borophosphosilicate glass with three B and two P to 14 Si (modelled as Si28B6P4O75), reaction B-O + NH3 → B-NH2 + H-O of one molecule with one B-O bond, at one 1.35 Å bond picked as typical, with the attacked B bonded to 3 O, and the leaving O to 1 B and 1 Si at an angle of 149° to the bond
functional: rev-vdW-DF2 on r2SCAN+rVV10 geometries
remark: the same calculation in r2SCAN+rVV10 missed its lab check on reaction energies; the glass is a bond-switching model
reaction energy (from the free gas and the empty glass, negative if favourable): 0.27 eV

OH-terminated a-WO3 (4.1 OH/nm²) as a model for tungsten native oxide, reaction O-H* + MoO2Cl2 → O-MoO2Cl* + HCl at a full inhibitor layer of (dimethylamino)trimethylsilane (bound by SiMe3(NMe2) + H* → SiC3H9* + C2H7N; 2.7 per nm²), less one molecule per cell,, 1.46 nm² cell, gas at 10 Pa
functional: transition-state theory on r2SCAN+rVV10
remark: not checked against measurements; one patch of a glass that a learned potential made; with estimated vibrations
log10 of the net rate per site in s⁻¹, ignoring competing reactions (250 °C): -6.4
log10 of the net rate per site in s⁻¹, ignoring competing reactions (400 °C): -5.2
log10 of the net rate per site in s⁻¹, ignoring competing reactions (550 °C): -4.4

monoclinic P21/c ZrO2 co-doped with In (3.12%) and Nb (3.12%) on the cation sublattice, stress-free, one quasi-random Zr30InNbO64 cell
functional: HSE
mean static permittivity (at fixed strain): 19.6
lowest principal static permittivity (at fixed strain): 16.4
middle principal static permittivity (at fixed strain): 20.4
highest principal static permittivity (at fixed strain): 22.2

loss of a C atom from CCHCHCCHC* to the Rh(111) surface, leaving CHCCHCHC* + C*
functional: optB88-vdW//rev-vdW-DF2
remark: not checked against measurements
reaction energy (each species adsorbed separately): 0.16 eV

adsorbed CH3NCH2 on Si-terminated C54-TiSi2(111)
functional: detailed balance with unit sticking on rev-vdW-DF2
remark: this method missed its lab check on binding energies
log10 of the desorption rate constant in s⁻¹ (200 °C): 0.2
log10 of the desorption rate constant in s⁻¹ (300 °C): 3.3
log10 of the desorption rate constant in s⁻¹ (400 °C): 5.5

the aqueous cleavage of the Si-Ge bond of Si(GeH3)2F-GeH3 (a cluster model of SiGe) by water, 3 further explicit waters, in pure water, associative path
functional: ωB97M-V/SMD//B3LYP-D4
remark: this method missed its lab check
electronic energy of the product complex relative to the separated reactants: -102.5 kJ/mol

vacant O site near the interface of the HfO2/SiO2 stack on the (001) face of Si, 2.7 Å into the amorphous HfO2 from interface 2, the first interface of SiO2 with HfO2, at a site bonded to 3 Hf
functional: HSE
remark: one site in one model; this method missed its lab check
transition level above valence band of Si (+1/0): 0.77 eV
transition level below conduction band of Si (+1/0): 0.36 eV
transition level above valence band of amorphous SiO2 (+1/0): 4.27 eV
transition level below conduction band of amorphous SiO2 (+1/0): 3.20 eV
transition level above valence band of amorphous HfO2 (+1/0): 3.96 eV
transition level below conduction band of amorphous HfO2 (+1/0): 1.59 eV

CoH(PF3)(ads) → CoH(ads) + PF3(ads) on mixed-terminated (Co/Si) CoSi(100)
functional: harmonic transition-state theory on optB88-vdW//rev-vdW-DF2
remark: the same calculation in rev-vdW-DF2 missed its lab check on barriers; no saddle, as the path falls straight to the products
log10 of the forward rate constant in s⁻¹ (200 °C): 11.9
log10 of the forward rate constant in s⁻¹ (300 °C): 12.0
log10 of the forward rate constant in s⁻¹ (400 °C): 12.0
log10 of the backward rate constant in s⁻¹ (300 °C, per site at unit coverages): 12.1

monoclinic P21/c HfO2 co-doped with Gd (12.5%) and Ta (12.5%) on the cation sublattice, stress-free, one quasi-random Hf24Gd4Ta4O64 cell
functional: r2SCAN+rVV10
effective coordination number of Gd: 6.7
mean bond length of Gd: 2.271 Å
effective coordination number of Hf: 6.7
mean bond length of Hf: 2.130 Å
effective coordination number of Ta: 6.5
mean bond length of Ta: 2.043 Å

gaseous MoCl4(PMe3)2, name: tetrachlorobis(trimethylphosphine)molybdenum
functional: ωB97M-V//ωB97X-D3(BJ)
remark: the singlet is spin-contaminated, so the true gap is probably about twice this
electronic energy of the singlet relative to the triplet: 0.41 eV

[Cr(OH)4(H2O)2]- in aqueous media, octahedral, quartet
functional: B3LYP-D4/C-PCM with no outer waters
highest harmonic wavenumber: 3825 cm-1

NiSi2 (Fm-3m), P on Ni's site
functional: GGA-PBEsol
remark: not checked against measurements; the real crystal may never be dilute in its defects
formation energy relative to that of P's most stable site (extreme Ni-rich limit, where a native defect costs no energy): 1.97 eV
formation energy relative to that of P's most stable site (extreme Si-rich limit, where a native defect costs no energy): 0.00 eV
formation energy relative to that of P's most stable site (chemical potentials midway between their two extremes): 0.91 eV

pre-reaction complex of the gas-phase protolysis MoO2Cl2 + N2H4 → MoO2(NH2NH)Cl + HCl, singlet
functional: ωB97X-D3(BJ)
entropy at 298 K and 1 bar relative to the separated reactants: -166.2 J/(mol K)
total Hirshfeld charge on the first reactant's atoms: -0.28 e

zero-bias junction of FE Hf0.5Zr0.5O2(001) (Pca2_1) with Ti-terminated TiN(111) on both sides, 8 cation planes thick, ordered alloy, rock-salt TiN strained to fit the film, abrupt single-domain model, polarization counted from cubic fluorite, with 1/2 N added for each outermost cation at its top interface, at the top electrode
functional: r2SCAN+rVV10
remark: this method missed its lab check; a band edge is near the Fermi level in r2SCAN+rVV10, so carriers may spill into the film; includes any change in the interface's bonding
change in the electron barrier on polarization switching (pointing away from the electrode minus toward it): 0.82 eV
change in the electron barrier on polarization switching (pointing away from the electrode minus toward it, scaled to a thick film): 0.97 eV
effective screening length: 0.079 Å

low-density amorphous structure of InGaZnO4 at 5.53 grams per cubic centimetre, O atom (bonded to 2 In and 1 Zn; 2.71 Å from the defect) at an O vacancy holding one H (charge -1; as H on metal; the missing O was bonded to 1 In and 2 Ga; nearest metals Ga at 1.6 Å, In at 2.1 Å, Ga at 2.5 Å, Zn at 3.4 Å and In at 3.5 Å)
functional: HSE06 on r2SCAN geometries
remark: such values missed their lab check; a learned potential made the glass; metals trap two of the electrons, and in HSE06 such forms are almost never as stable as charge +1; includes a lasting rearrangement of the glass
quadrupole coupling C_Q of ¹⁷O: -3.98 MHz

rhombohedral lead zirconium titanium oxide (Pb2ZrTiO6) (R3m, rhombohedral), arsenic at the lead position, on the 3a site with 9 O neighbours at a mean 2.77 Å
functional: DD-RSH-CAM
remark: this method missed its lab check on levels
zero phonon line (hole capture at charge 0): 3.24 eV
relaxation energy (hole capture at charge 0): 0.84 eV
mean phonon energy (hole capture at charge 0): 81 meV
lower bound on the Huang Rhys factor (hole capture at charge 0): 10.3
classical barrier to nonradiative capture (hole capture at charge 0): 1.73 eV
emission peak if radiative (hole capture at charge 0): 2.40 eV

SiH4 adsorbed on Ni-terminated δ-Ni2Si(100) (axes b < a < c)
functional: optB88-vdW//rev-vdW-DF2
remark: the same calculation in rev-vdW-DF2 missed its lab check on binding energies
harmonic free energy of adsorption at 10 Pa (200 °C): -0.43 eV
harmonic free energy of adsorption at 10 Pa (300 °C): -0.20 eV
harmonic free energy of adsorption at 10 Pa (400 °C): 0.03 eV

pair of neutral Ar and Pt atoms in vacuum, lowest electronic state found, head-on collision, by centre-of-mass energy
functional: scalar-relativistic ωB97M-V
remark: not checked against measurements; lacks spin-orbit coupling, which matters here
distance of closest approach (at 1 eV): 1.975 Å
distance of closest approach (at 3 eV): 1.802 Å
distance of closest approach (at 10 eV): 1.578 Å
distance of closest approach (at 30 eV): 1.347 Å
distance of closest approach (at 100 eV): 1.077 Å

4-layer stack of BN in Ab Bc Ab Ba stacking, sites lettered from the bottom, anions in capitals
functional: HSE06 on r2SCAN+rVV10 geometries
remark: not checked against measurements
share of the conduction band minimum on layer 1 from the bottom: 8 %
share of the conduction band minimum on layer 2 from the bottom: 44 %
share of the conduction band minimum on layer 3 from the bottom: 35 %
share of the conduction band minimum on layer 4 from the bottom: 13 %

gaseous GaMe3(NCMe)⁻, doublet, anion of: (acetonitrile)trimethylgallium
functional: ωB97X-D3(BJ)
Ga-C distance (center to ligand): 2.018 Å
Ga-N distance: 1.997 Å
C-Ga-C angle: 113 degrees
smallest C-Ga-N angle: 104 degrees
largest C-Ga-N angle: 108 degrees

a shorted capacitor of polar (Pca21) Hf0.5Zr0.5O2 (001) between Si-ended CoSi2(001) electrodes, 8 cation planes thick, ordered alloy, fluorite-type CoSi2 strained to fit the film, abrupt single-domain model, polarization counted from cubic fluorite
functional: PBEsol in Quantum ESPRESSO on r2SCAN+rVV10 geometries
remark: the same calculation in HSE06 missed its lab check; the electrode is strained by up to 5.1%
electron barrier (interface that the polarization points away from): 1.33 eV
electron barrier (interface that the polarization points toward): 1.25 eV
hole barrier (interface that the polarization points away from): 2.70 eV
hole barrier (interface that the polarization points toward): 2.78 eV

gas-phase reaction InMe2(nPr) → InHMe2 + propene
functional: ωB97M-V//PBE0-D3(BJ)
remark: not checked against measurements
reaction enthalpy at 298 K: 89.5 kJ/mol
Gibbs energy of reaction at 298 K and 1 bar: 43 kJ/mol
Gibbs energy of reaction at 500 K and 1 bar: 8 kJ/mol
Gibbs energy of reaction at 700 K and 1 bar: -26 kJ/mol

Pca2₁ Hf0.75Zr0.25O2, stress-free, one quasi-random Hf24Zr8O64 cell, uniform polarization reversal with the polar and spacer layers swapping roles
functional: GGA-PBEsol
remark: the same calculation in r2SCAN+rVV10 missed its lab check; another path to the same state is lower; real films switch at far lower fields
intrinsic coercive field from the path's steepest slope (forward): 16.9 MV/cm
intrinsic coercive field from the path's steepest slope (backward): 16.8 MV/cm

*MoO(NH3) → *Mo(NH2)(OH) on β-Mo2N(001) (Mo/N termination)
functional: harmonic transition-state theory on r2SCAN+rVV10//rev-vdW-DF2
remark: the same calculation in rev-vdW-DF2 missed its lab check on barriers; the program warned about an electronic state
log10 of the backward rate constant in s⁻¹ (300 °C): -0.4